{"formula": "TlNiCrCl6", "sg": "P312", "xc": "r2SCAN+U+rVV10", "magnetization M [μ_B/atom]": 0.00}
{"formula": "Ba3TiTa2O9", "sg": "P-1", "xc": "r2SCAN+U", "magnetization M [μ_B/atom]": 0.00}
{"formula": "Mg2CoRuAs2", "sg": "Ibam", "xc": "r2SCAN", "magnetization M [μ_B/atom]": 0.00}
{"formula": "MnCl3", "sg": "C2/c", "xc": "r2SCAN+U+rVV10", "magnetization M [μ_B/atom]": 0.00}
{"formula": "CoPd2", "sg": "C2/m", "xc": "r2SCAN", "magnetization M [μ_B/atom]": 0.91}
{"formula": "TaCoNiRu", "sg": "Pmmm", "xc": "r2SCAN", "magnetization M [μ_B/atom]": 0.38}
{"formula": "CoPd4Zn5", "sg": "P4/mmm", "xc": "r2SCAN", "magnetization M [μ_B/atom]": 0.00}
{"formula": "LiY2MoO6", "sg": "P2_1/c", "xc": "r2SCAN+U", "magnetization M [μ_B/atom]": 0.00}
{"formula": "KNaNbF6", "sg": "C2/c", "xc": "r2SCAN", "magnetization M [μ_B/atom]": 0.11}
{"formula": "Cr2AgAu9", "sg": "P4/mmm", "xc": "r2SCAN", "magnetization M [μ_B/atom]": 0.76}
{"formula": "K3CrRh2Se6", "sg": "C2/m", "xc": "r2SCAN", "magnetization M [μ_B/atom]": 0.00}
{"formula": "Sc3MnIn3Ge2", "sg": "P-62m", "xc": "r2SCAN", "magnetization M [μ_B/atom]": 0.00}
{"formula": "Cs3Rh2O4", "sg": "Cmcm", "xc": "r2SCAN", "magnetization M [μ_B/atom]": 0.33}
{"formula": "Tl2PaZr2Se6", "sg": "C2/m", "xc": "r2SCAN+rVV10", "magnetization M [μ_B/atom]": 0.27}
{"formula": "BaCaZn2", "sg": "Amm2", "xc": "r2SCAN", "magnetization M [μ_B/atom]": 0.10}
{"formula": "C10H8CoN8O2", "sg": "P-1", "xc": "r2SCAN+rVV10", "magnetization M [μ_B/atom]": 0.00}